aqueous conversion of [SnCl(OH)(H2O)2] (seesaw, singlet) to [SnCl(OH)] (bent, singlet), balancing H2O in the liquid state
functional: PBE0-D3(BJ)/SMD//B3LYP-D4 with no outer waters
remark: not checked against measurements
standard Gibbs energy difference (products − reactants) at 25 °C: 7.9 kJ mol⁻¹

non-crystalline SiO$_{2}$ with 4.1 surface OH groups per square nanometer, reaction O-[C5H13O2Si]* + MoCl5 → O-MoCl4* + [C5H13O2Si]Cl at a full inhibitor layer of trimethoxy(propyl)silane (bound by Si(nPr)(OMe)3 + H* → SiC5H13O2* + CH4O; 2.8 per nm²), less one molecule per cell,, 1.45 nm² surface unit cell, gas-phase pressure of 10 Pa
functional: transition-state theory on optB88-vdW//r2SCAN+rVV10
remark: not checked against measurements; one patch of a glass that a learned potential made; the slab has a lower form; with estimated vibrations
log10 of the net rate per site in s⁻¹ at 250 °C, ignoring competing reactions: -11.8
log10 of the net rate per site in s⁻¹ at 400 °C, ignoring competing reactions: -9.4
log10 of the net rate per site in s⁻¹ at 550 °C, ignoring competing reactions: -7.8